Computed values

Q: What does r2SCAN meta-GGA give for Na2Ti5Se8 (C2/m)?
A: The density ρ is 4.83 g/cm^3, the cohesive energy per atom is 4.39 eV atom⁻¹ and the density of states at the Fermi level is 0.329 per eV per atom.